Calculated properties

* Na3Sc2TiTe6 (C2/m): r2SCAN+rVV10 electron effective mass in a direction tilted 14 degrees from the a axis 1.2 mₑ, electron effective mass along [010] 2.1 mₑ, electron effective mass in a direction tilted 14 degrees from the perpendicular to the ab plane 3.6 mₑ
* Zr2AgSn (P4/mmm): DFT (r2SCAN) DOS(EF) (with SOC) 0.86 per eV per atom
* K2PdBr2Cl4 (I4/mmm): hybrid DFT (HSE06) theoretical direct band gap 1.72 eV, bandgap calculated with spin–orbit coupling (SOC) 1.48 eV
* cesium chromium tribromide (CsCrBr3) (C2/c): r2SCAN+U+rVV10 average Cs Bader charge 0.86 e, average Cr Bader charge 1.26 e, average Br Bader charge -0.71 e
* C6H9ClN2O6P2 (P-1): r2SCAN+rVV10 average Bader volume of C 9.7 Å³, average Bader volume of H 3.5 Å³, average Bader volume of P 3.5 Å³, average Bader volume of O 17.7 Å³, average Bader volume of N 12.8 Å³, average Bader volume of Cl 26.8 Å³
* La4BiSe3 (I4/mmm): r2SCAN+rVV10 interband ε2 at 3 eV 4.8, interband ε2 at 5 eV 7.5
* C18H16Ge (C2/c): r2SCAN+rVV10 electron effective mass in a direction tilted 15 degrees from the perpendicular to the ab plane 7.8 mₑ, electron effective mass in a direction tilted 15 degrees from the a axis 16 mₑ, electron effective mass along [010] 33 mₑ
* MoAlGe (P3212): DFT (r2SCAN) free-carrier plasma frequency 2.75 eV, root mean square (RMS) electron velocity on the Fermi surface 2.53 ×10⁵ m/s, interconnect figure of merit ρλ 18.2 ×10⁻¹⁶ Ω m², lowest free-carrier plasma energy 2.32 eV, ωp,max 3.45 eV, best-axis ρλ 12.6 ×10⁻¹⁶ Ω m²
* Rh2IrZn5 (I4/mmm): DFT (r2SCAN) Rh 4d orbital occupancy per atom 8.8, centre of gravity of the occupied Rh 4d states with respect to the Fermi energy -2.33 eV, Ir 5d orbital occupancy per atom 8.5, centre of gravity of the occupied Ir 5d states with respect to the Fermi energy -2.67 eV, Zn 3d orbital occupancy per atom 10, centre of gravity of the occupied Zn 3d states with respect to the Fermi energy -7.43 eV
* C3H3InO6 (P63): r2SCAN+rVV10 theoretical band gap 5.47 eV
* Ra2CdO2Cl2 (C2/m): r2SCAN+rVV10 formation energy -2.41 eV/atom
* Sc6InP2S3 (C2/m): DFT (r2SCAN) volume per atom 19.3 Å³/atom
* Mg2AlTaN4 (Pmn21): r2SCAN shifted to the HSE06 gap threshold energy for direct absorption of 1 per micrometer 5.14 eV, theoretical optical absorption onset relative to Eg 0.47 eV, threshold energy for direct absorption of 10 per micrometer 5.61 eV, 589 nm absorption coefficient due to k-conserving transitions 0.00 per μm, theoretical maximum power conversion efficiency of a 0.5 μm thick solar cell from direct absorption 0.0 %
* C11H17NO3 (P1): r2SCAN+rVV10 energy offset between the first and second valence bands 0.23 eV
* Ga2ThCl6 (P21/c): r2SCAN+rVV10 Ga 4s orbital occupancy per atom 1.9, mean energy of the filled gallium 4s states measured from the valence band edge -2.09 eV, Ga 4p orbital occupancy per atom 0.8, Th 6d orbital occupancy per atom 2.0, Th 5f orbital occupancy per atom 0.6, mean energy of the filled thorium 5f states measured from the valence band edge -1.73 eV
* V8Mo3 (C2/m): DFT (r2SCAN) wavelength of the reflectance dip 420 nm, reflectance at the dip 54 %